According to DD-PBE0 on r2SCAN+rVV10 geometries, a Ruddlesden-Popper Sr2TiO4 supercell (4 f.u.) containing 2 La on the Sr sublattice and 2 Al on the Ti sublattice (lowest arrangement found, stress-free, space group Pmma) (remark: not checked against measurements) has a computed band gap of 5.20 eV.
According to DFT-PBEsol, the (301)[010] symmetric tilt grain boundary in θ-CuAl2 (remark: not checked against measurements; sensitive to the k-points) has a grain boundary formation energy of 0.528 J m-2.
According to PBEsol on HSE06 geometries, Ta at an interstitial site (Ta_i) in β-silicon nitride (charge -2, spin 1/2, about C1 symmetry, nucleus: Ta with 5 N at 2.39 to 2.69 Å and 3 Si at 2.46 to 2.70 Å, part of the defect and with the most spin) (remark: transition-metal guests' couplings missed their lab check; a lower, rearranged state exists; much of the isotropic part may be the PAW potential's error; the PAW potential made test molecules' isotropic parts too large; the orbital term is left out, and may be large; the isotropic part lacks core polarization) has an isotropic hyperfine coupling constant of ¹⁸¹Ta of 842 MHz.
According to transition-state theory on HSE06-D3(BJ)//r2SCAN+rVV10, the reaction OH* + BuSH → SBu* + H2O (BuSH = butanethiol) on a-WO3 with 4.1 OH/nm² (W native oxide model) (1.46 nm² supercell, gas pressure 10 Pa) (remark: r2SCAN+rVV10 missed its lab check on sticking probabilities; an upper limit; from a constrained structure, not a true saddle; one patch of a glass that a learned potential made; with estimated vibrations) has an Arrhenius Ea of the reaction from the adsorbed state at 250 °C of 1.57 eV, a log10 k_fwd (k_fwd in s⁻¹, adsorbed reactant) at 250 °C of -2.2 and a log10 of the probability of reaction per gas-surface collision at 250 °C of -10.8.
According to r2SCAN+rVV10, an isolated TiO2(112) slab of 6 cation layers cleaved from bulk anatase (I41/amd) (+2% in-plane biaxial strain, unpassivated) (remark: not checked against measurements; the k-mesh can miss a band edge) has an electron affinity from the bulk CBM, averaged over both surfaces of 5.61 eV.
According to ωB97M-V//ωB97X-D3(BJ), the gas-phase dissociation AlCl(OiPr)⁻ → AlCl⁻ + OiPr (remark: not checked against measurements) has a D(0 K) of 4.74 eV.
At the PBE0-D3(BJ)/SMD//B3LYP-D4 level, SiGe cluster model Ge(SiH3)2(OH)-H undergoing Ge-H oxidation by aqueous HO2⁻ (microsolvated by 3 additional H2O, c(etchant) = 1 mol/L, oxidation in multiple steps) (remark: this method missed its lab check; no saddle was found, so a constrained structure stands in for it) shows a ΔG of TS1 for Ge-O bond formation at 25 °C with respect to the separate reactants of 29.9 kJ/mol.
According to scalar-relativistic CCSD(T), an isolated pair of neutral N and Mg atoms (lowest electronic state found, relative to the separate atoms) (remark: not checked against measurements) has an interaction energy at a separation of 0.07 Å of 10908.0 eV, an interaction energy at a separation of 0.1 Å of 6479.8 eV, an interaction energy at a separation of 0.125 Å of 4547.8 eV, an interaction energy at a separation of 0.15 Å of 3354.2 eV, an interaction energy at a separation of 0.2 Å of 2034.0 eV and an interaction energy at a separation of 0.25 Å of 1341.8 eV.
At the HSE06-D3(BJ) on r2SCAN+rVV10 geometries level, an isolated H2O molecule on a freestanding monolayer of hexagonal BN with a four-atom nanopore (one nitrogen atom and its three neighbors missing) whose 6 rim atoms are replaced by oxygen (TS geometry for crossing the membrane) shows a computed Γ–Γ electronic gap with 68 membrane atoms per supercell of 5.36 eV.
At the r2SCAN on HSE06 geometries level, O replacing C (O_C) in 3C-silicon carbide (space group F-43m, no. 216) (3C polytype, charge +1, spin 1/2, about Td symmetry, nucleus: Si with 4 C at 1.88 to 1.92 Å, 2.99 Å from the atom with the most spin, mean of 12 alike) (remark: the cell is far too small for this state) shows a net unpaired spin inside the atomic Voronoi polyhedron of 0.009 electrons.
According to HSE06 ΔSCF on r2SCAN+rVV10 geometries, a C atom (in C4H10Al; bonded to 3 H and C; one of 2 alike) of the adsorbed product of the step O-H* + AlEt3 → O-AlEt2* + C2H6 on a-HfO2 with OH coverage of 6.7 nm⁻² (surface coverage 0.84 nm⁻²) (remark: not checked against measurements; one small patch, and a learned potential made the glass; the product may have lower forms) has a carbon 1s core-electron binding energy shift (ΔCEBE) relative to the C site bonded to 3 H and one C in gaseous Al(C2H5)3 of -1.44 eV.
At the r2SCAN with semicore states level, an O atom (bonded to 2 In and 2 Zn at 1.96 to 2.18 Å) in amorphous In-Ga-Zn-O (In:Ga:Zn = 5:1:3) (pristine, quenched model 2) (remark: such values missed their lab check; a learned potential made the glass; the sign means little, as η is near 1) shows a C_Q(¹⁷O) of 1.83 MHz.